Compound; Symmetry; System; Method; Result
TiRb2Br4I2; #12; -; M08-HX; calculated smallest valence-to-conduction band gap at the same k-point 5.119 eV
ZnMgS2; #26; -3.6% [010] uniaxial strain, lateral dimensions fixed; HSE; "calculated smallest valence-to-conduction band gap at the same k-point 3.879 eV; mh* (harmonic average over directions) 0.644 m0; strain-induced change in total energy 9.780 meV per atom; stress along the uniaxial loading direction (positive for tension) -3.933 GPa"
C9H7As3; P-1; at 1 GPa; rVV10; calculated smallest valence-to-conduction band gap at the same k-point 0.629 eV
Hf3ZrS8; R-3m; -; SCAN0; calculated smallest valence-to-conduction band gap at the same k-point 2.699 eV